First-principles data

We ran DFT-HSE06 on an O vacancy near the interface of GeO2 on Ge(001) (4.9 Å into the amorphous GeO2 from interface 2, at a site bonded to 2 Ge) (remark: one site in one model; shallow levels aren't counted) and found that its charge state of lowest formation energy over the whole Ge band gap is 0.00 e.